Calculated properties

monoclinic ZrO2 (P21/c) alloyed with Te at 3.12% of the metal sites, zero external stress, random alloy modelled by one Zr31TeO64 SQS / DFT (r2SCAN) (remark: not checked against measurements) / relative energy with respect to the ferroelectric Pca2_1 phase: -52.0 meV per formula unit
Cu2O(100) with a bridging OH density of 5.6 nm⁻², as a model of the native oxide on Cu, reaction O-H* + Ru(tmm)(CO)3 → O-Ru(CO)3(tmm·H)* (Ru(tmm)(CO)3 = tricarbonyl(trimethylenemethane)ruthenium) at a full inhibitor layer of acetylacetone (enol) (bound by Hacac + OH* → C5H7O2* + H2O; 2.8 per nm²), cell footprint 1.43 nm² / optB88-vdW//r2SCAN+rVV10 (remark: not checked against measurements) / energy change of reaction from isolated reactants to adsorbed products: 1.80 eV
reaction Ti(N(CH3)2)2(NH3)* → Ti(N(CH3)2)2(NH2)* + H* on N/Ti-terminated TiN(100) / rev-vdW-DF2 (remark: this method puts whole depositions too far uphill) / energy of reaction with all species adsorbed separately: -0.28 eV
amorphous In-Ga-Zn oxide (In:Ga:Zn = 4:2:3), H atom (of a hydroxyl; nearest O at 1.022 and 1.54 Å; its O has Ga at 1.95 Å (which has 3 O), Zn at 2.26 Å (4 O), In at 2.35 Å (5 O)) at interstitial H (charge -1; as a hydroxyl; nearest metals Zn at 2.3 Å, Ga at 2.3 Å, Zn at 2.6 Å, Zn at 2.7 Å and In at 2.7 Å) / DFT (r2SCAN) (remark: such values missed their lab check, which had only other elements; a learned potential made the glass; metals trap two of the electrons, and in HSE06 such forms are almost never as stable as charge +1) / ²H NMR quadrupolar coupling parameter C_Q: 0.148 MHz / EFG asymmetry parameter η: 0.04
a free-standing (001) film of 6 cation layers cut from polar orthorhombic (Pca21) Hf0.5Zr0.5O2, polar axis c, Hf and Zr in alternate planes, with 1 HCl taken up on each face per 26 Å² cell, faces named by its polarization as cut / PBEsol on r2SCAN+rVV10 geometries (remark: not checked against measurements; the film left that phase as it relaxed, and what it became depends on the search; rough, as the bare film leaves this phase) / energy of adsorption on the initially bare film, per HCl (negative when energetically favoured): -1.596 eV
TiCl4 adsorbed on bare bixbyite Y2O3(111), coverage 0.52 per nm², intact / r2SCAN+rVV10 (remark: at best metastable, as a reacted form is lower in r2SCAN+rVV10) / shortest Cl(adsorbate)-Y(surface) bond length: 2.85 angstrom / shortest Ti(adsorbate)-O(surface) bond length: 1.73 angstrom / largest Δd(Ti-Cl) on adsorption: 0.277 angstrom
gaseous AlCl3(NCMe), name: (acetonitrile)trichloroaluminium / CCSD(T)//ωB97X-D3(BJ) (remark: not checked against measurements) / VIE: 10.80 eV / adiabatic ionisation energy: 10.05 eV / EA (vertical): 0.31 eV / electron affinity E(optimized neutral) − E(optimized anion): 1.20 eV / anion vertical electron detachment energy (VEDE): 2.72 eV
gas-phase dipolar dissociation e⁻ + Ru(C2H4)(CO)2 → Ru(C2H4)(CO)⁻ + CO⁺ + e⁻ / ωB97M-V//ωB97X-D3(BJ) (remark: not checked against measurements) / 0 K thermochemical limit for the reaction: 14.83 eV
α-cristobalite SiO2(101) with 4.9 Si-CH3 per nm², etch step (*O)3Si(CH3) + HF(g) → (*O)3SiF + CH4(g) (HF replacing CH3), simulation cell with a 1.63 nm² cross-section parallel to the surface / r2SCAN+rVV10 (remark: not checked against measurements) / energy of adsorption before the reaction step (negative if bound): -0.46 eV / reaction energy ΔE = E(separated products) − E(separated reactants): -1.69 eV / ΔE_rxn (separated reactants → adsorbed products, before desorption): -1.76 eV / desorption energy of the product molecule: 0.07 eV
Si dangling bond (back-bonded to two Ge and one O) near the HfO2/SiO2/Si0.75Ge0.25(001) interface with Si0.75Ge0.25 strained to Si, d = 0.4 Å from interface 4 into Si0.75Ge0.25, lower Si0.75Ge0.25(001)/SiO2 interface / hybrid DFT (HSE06) (remark: one site in one model) / total spin moment in charge state -1: 0.00 μB / nearest-neighbour distance of the Si atom (Si–O), q = -1: 1.689 angstrom / IAO partial charge on Si (charge state -1): 0.27 e
gas-phase ion-pair formation e⁻ + SiCl(OMe)3 → SiCl(OMe)2⁻ + OCH3⁺ (rearranged) + e⁻ / r2SCAN-D4//ωB97X-D3(BJ) (remark: not checked against measurements) / 0 K thermochemical limit for the reaction: 10.50 eV
HfO2 in Pca21, interstitial Mo / DFT (r2SCAN) / Q_Bader(Mo), q = +6: 2.79 e / Q_Bader(Mo), q = +5: 2.51 e / Q_Bader(Mo), q = +4: 2.18 e / Q_Bader(Mo), q = +3: 1.82 e / Q_Bader(Mo), q = +2: 1.41 e / Q_Bader(Mo), q = +1: 1.11 e
MoCl5 + SiH4 → Mo(SiH3)Cl4 + HCl (silylation, gas phase) / PBE0-D3(BJ)//ωB97X-D3(BJ) (remark: not checked against measurements) / 298 K reaction enthalpy: 27.7 kJ/mol
monoclinic Ga2O3, N substitutional on O, O site with 3 Ga ligands, mean bond length 1.87 Å, net spin moment 1 μB when the charge is 0 and 0 μB when it is -1, metastable geometry at charge -1 / DD-r2SCAN (remark: such barriers missed their lab check, and real ones can be far lower) / classical electron trapping barrier from configuration-coordinate potential energy curves, defect charge 0 before capture: 0.06 eV / non-radiative electron-capture barrier by Marcus theory, starting from charge state 0: 0.06 eV
clean Cu(111) surface, C atom (bonded to 2 H and 2 C; one of 2 alike) of intact adsorbed BuOH, at a coverage of 1.14/nm² / r2SCAN on r2SCAN+rVV10 geometries (remark: the hole is probably overscreened in this small cell) / Bader charge on C in the core-hole state, including the charge of the hole: -1.07 e / increase in the adsorbate's Bader electron population with the core hole (an overestimate of the charge transfer): 0.30
Ce-doped polar orthorhombic HfO2 (Pca2₁) with Ce on 6.25% of cation sites, ε = -3% (biaxial), (001) film, Hf30Ce2O64 SQS supercell, uniform P reversal, oxygen moving across the cation planes via a Pbcm structure / DFT-PBEsol (remark: the same calculation in r2SCAN+rVV10 missed its lab check; real films switch at far lower fields) / ideal coercive field from the steepest point of the switching energy profile, forward: 19.3 MV/cm / E_c (intrinsic, max. path slope, backward): 19.2 MV/cm